Calculated properties

AgSbO3 (#201) by r2SCAN => total magnetic moment per atom 0.00 μB per atom
MgCd2As2 (P42/nmc) by r²SCAN+rVV10 => total magnetic moment per atom 0.00 μB per atom
ZrTiVCrGe2 (P21/m) by r2SCAN => total magnetic moment per atom 0.00 μB per atom
NbAs (#109) by r2SCAN => total magnetic moment per atom 0.00 μB per atom
Ti2SiO6 (#62) by r2SCAN => total magnetic moment per atom 0.00 μB per atom
Cr2NbN2 (#12) by r²SCAN+rVV10 => total magnetic moment per atom 0.00 μB per atom
Mg3RuO5 (#8) by r2SCAN (remark: the magnetic order is undecided) => total magnetic moment per atom 0.06 μB per atom
Ta4Nb2Mn7H3 (#155) by r2SCAN => total magnetic moment per atom 0.00 μB per atom